First-principles data

Within G0W0@r²SCAN, KZn2PS (I4mm) (gap: G0W0, wavelength: 589, thickness: 500) is found to have a computed G0W0 band gap to which the spectrum is shifted of 3.15 eV. Within G0W0@r²SCAN, sodium tetraselenophosphate (P-42_1c) (gap: G0W0, wavelength: 365, thickness: 500) is found to have a computed G0W0 band gap to which the spectrum is shifted of 2.98 eV.